Simulation summary

Formula & Space group & Functional & Density of states at the Fermi energy [per eV per atom] \\
\hline
LaSi$_3$Y & Cmcm, orthorhombic & r2SCAN & 0.39 \\
AlFeMn & I4mm, tetragonal & r2SCAN & 1.09 \\
Au$_3$Ba$_2$BiGa$_4$ & P$\bar{4}$m2, tetragonal & r2SCAN & 0.33 \\
In$_4$Sr$_3$ & Immm, orthorhombic & r2SCAN & 0.42 \\
MgY$_4$ & R$\bar{3}$m, rhombohedral & r2SCAN & 0.79 \\
iridium monoboride & P$\bar{6}$m2, hexagonal & r2SCAN & 0.41 \\
GaIn$_4$Sr$_2$Zn$_3$ & P$\bar{4}$m2, tetragonal & r2SCAN & 0.32 \\
SiYZn$_{11}$ & C2/m, monoclinic & r2SCAN & 0.23 \\
O$_6$PdSr$_2$Y & Fm$\bar{3}$m, cubic & r2SCAN & 0.44 \\
Fe$_9$LaTa$_2$ & R$\bar{3}$m, rhombohedral & r2SCAN & 0.65 \\
In$_3$Rh & P4$_2$/mnm, tetragonal & r2SCAN & 0.19 \\
Al$_9$CaLa$_2$ & R$\bar{3}$m, rhombohedral & r2SCAN & 0.51 \\